DFT results

## alpha-phosphorus(V) nitride in C2/c, substitutional Ge impurity at the P site (site 1 of 2), on 1 of 12 sublattice sites
r²SCANh results
theoretical widest gap near the Fermi level: 4.145 eV
theoretical gap between filled and empty levels: 0.509 eV
net spin moment of the cell: 1 μB
largest spin moment on one atom: 0.234 μB
experimental value: P3N5 (amorphous): optical gap 5.1 eV (film, approximate value)

## orthorhombic HfSnGeSiO$_8$ in Imm2
DFT (PBEsol) results
transverse speed of sound in a polycrystal: 3.820 km/s
elastic Debye temperature: 580.0 K

## tetragonal SrAg$_2$GeSi (100) in I4mm, 4.4 Å thick
rev-vdW-DF2 results
work function: 3.54 eV

## tetragonal Cd$_2$OS in I-42d
r2SCAN meta-GGA results
volume: 20.5 Å³/atom